Computed values

crystal	symmetry	system	theory	result	expt.
1T-TiSe2	P-3m1	+1% biaxial strain in the (0001) plane, other dimensions held	PBE+D3(BJ)	lowest q = 0 optical phonon frequency ν_opt (minus sign if imaginary) 139.6 cm-1	-
orthorhombic La2In3Sn2Pb intermetallic	Pmmm, no. 47	-	PET-MAD-S 1.6 (machine-learned potential)	lowest q = 0 optical phonon frequency ν_opt (minus sign if imaginary) 40.13 cm-1	-
rhombohedral AlBP2	R3m, no. 160	-	LDA	lowest q = 0 optical phonon frequency ν_opt (minus sign if imaginary) 131.1 cm-1	-
hexagonal tungsten molybdenum telluride (WMoTe4)	P-6m2, no. 187	+1.5% biaxial strain in the (0001) plane	optB88-vdW	lowest q = 0 optical phonon frequency ν_opt (minus sign if imaginary) 19.36 cm-1	-
hexagonal indium gallium sulfide (InGaS2)	P-6m2, no. 187	+3% biaxial strain in the (0001) plane	MACE-MPA-0+D3(BJ) (machine-learned potential)	lowest q = 0 optical phonon frequency ν_opt (minus sign if imaginary) 23.84 cm-1	-
rhombohedral Fe2PtNi intermetallic	R-3m, no. 166	-	SevenNet-0 (machine-learned potential)	lowest q = 0 optical phonon frequency ν_opt (minus sign if imaginary) 54.83 cm-1	-
orthorhombic tungsten molybdenum silicide (WMoSi4)	Cmmm, no. 65	+1.5% biaxial strain in the (100) plane	PET-OMAD-S (machine-learned potential)	lowest q = 0 optical phonon frequency ν_opt (minus sign if imaginary) 169.4 cm-1	-
orthorhombic gallium orthoniobate	Cmmm, no. 65	+1.5% biaxial strain in the (001) plane, other dimensions held	PBE	lowest q = 0 optical phonon frequency ν_opt (minus sign if imaginary) -76.04 cm-1; mean electronic dielectric constant ε∞ 5.696	-
orthorhombic MgAg3 intermetallic	Cmmm, no. 65	-	PBE	lowest q = 0 optical phonon frequency ν_opt (minus sign if imaginary) 44.47 cm-1	-
monoclinic GeSn2N4	Pm, no. 6	-	PET-OMat-S (machine-learned potential)	lowest q = 0 optical phonon frequency ν_opt (minus sign if imaginary) 29.29 cm-1	-
cubic yttrium zinc gallium carbide (Y6ZnGaC2)	Fm-3m, no. 225	-	PET-MAD-S 1.6 (machine-learned potential)	lowest q = 0 optical phonon frequency ν_opt (minus sign if imaginary) -59.90 cm-1	-
monoclinic magnesium cadmium zinc oxide (MgCdZn2O4)	Cm, no. 8	-	SevenNet-0 (machine-learned potential)	lowest q = 0 optical phonon frequency ν_opt (minus sign if imaginary) 73.84 cm-1	-
cubic gold indium cobalt selenide (AuInCo4Se8)	F-43m, no. 216	-	MACE-MPA-0 (machine-learned potential)	lowest q = 0 optical phonon frequency ν_opt (minus sign if imaginary) 48.04 cm-1	-
gallium monoselenide	-	atomically thin sheet	r2SCAN+D3(BJ)-ATM	lowest q = 0 optical phonon frequency ν_opt (minus sign if imaginary) 57.84 cm-1	-
monoclinic In4Te2SeS	Pm, no. 6	-	MACE-MPA-0+D3(BJ) (machine-learned potential)	lowest q = 0 optical phonon frequency ν_opt (minus sign if imaginary) 37.10 cm-1	-
half-Heusler HfPtGe	-	-	PET-OMat-S+D3(BJ) (machine-learned potential)	lowest q = 0 optical phonon frequency ν_opt (minus sign if imaginary) 169.1 cm-1	-
Cd3ZnSe4	Pm	-	LDA	lowest q = 0 optical phonon frequency ν_opt (minus sign if imaginary) 32.03 cm-1	-
CsCl-type ruthenium monoaluminide	-	-2.4% uniaxial strain along [110]	PBEsol	lowest q = 0 optical phonon frequency ν_opt (minus sign if imaginary) 307.7 cm-1	-
Si3C	R3m	-	r2SCAN	lowest q = 0 optical phonon frequency ν_opt (minus sign if imaginary) 160.6 cm-1	-
quartz (silicon(IV) oxide)	P3221, no. 154	at 3 GPa	LDA	lowest q = 0 optical phonon frequency ν_opt (minus sign if imaginary) 143.8 cm-1; mean electronic dielectric constant ε∞ 2.633; static refractive index n(0) averaged over directions 1.623; linear birefringence (e-ray index minus o-ray index) 0.012	SiO2 (quartz, P3121) at ambient pressure: refractive index 1.555 (average index), size of the birefringence 0.009 (amethyst quartz); SiO2 (α-quartz, P3121) at ambient pressure: electronic permittivity 2.4
CaSrTi2O6	Amm2	-	PBEsol	lowest q = 0 optical phonon frequency ν_opt (minus sign if imaginary) -40.19 cm-1	-
half-Heusler TaFeSb	-	-	PBE+U	lowest q = 0 optical phonon frequency ν_opt (minus sign if imaginary) 173.3 cm-1; mean electronic dielectric constant ε∞ 21.47; static refractive index n(0) averaged over directions 4.634; linear birefringence (e-ray index minus o-ray index) 0.000	-
fluorite magnesium difluoride	Fm-3m, no. 225	-2% uniaxial strain along [110]	rSCAN	lowest q = 0 optical phonon frequency ν_opt (minus sign if imaginary) 235.4 cm-1	-
B1 zirconium(III) nitride	-	-2.4% uniaxial strain along [110]	optB88-vdW	lowest q = 0 optical phonon frequency ν_opt (minus sign if imaginary) 474.9 cm-1	-
TaMo	Pm-3m	+1% biaxial strain in the (111) plane	EAM (force field)	lowest q = 0 optical phonon frequency ν_opt (minus sign if imaginary) 165.3 cm-1	-
orthorhombic niobium silicide (NbSi)	Cmmm, no. 65	-	r2SCAN	lowest q = 0 optical phonon frequency ν_opt (minus sign if imaginary) -73.66 cm-1	-
tetragonal magnesium mercury telluride (Mg2HgTe3)	I-4m2, no. 119	-	PET-OMat-S (machine-learned potential)	lowest q = 0 optical phonon frequency ν_opt (minus sign if imaginary) 28.34 cm-1	-
monoclinic lanthanum gallium aluminum chloride (La3Ga2Al2Cl)	Cm, no. 8	-	MACE-MPA-0 (machine-learned potential)	lowest q = 0 optical phonon frequency ν_opt (minus sign if imaginary) 73.56 cm-1	-
rhombohedral Co3GeSnS2	R-3m, no. 166	-	PET-OMat-S (machine-learned potential)	lowest q = 0 optical phonon frequency ν_opt (minus sign if imaginary) -83.32 cm-1	-
hexagonal aluminium diboride	P6/mmm, no. 191	-	PBEsol	lowest q = 0 optical phonon frequency ν_opt (minus sign if imaginary) 300.6 cm-1	-
cubic GeTiO3	Pm-3m, no. 221	-	LDA	lowest q = 0 optical phonon frequency ν_opt (minus sign if imaginary) -245.0 cm-1; mean electronic dielectric constant ε∞ 9.689; static refractive index n(0) averaged over directions 3.113; linear birefringence (e-ray index minus o-ray index) 0.000	-
InN	F-43m	-2% biaxial strain in the (001) plane	LDA	lowest q = 0 optical phonon frequency ν_opt (minus sign if imaginary) 467.5 cm-1	-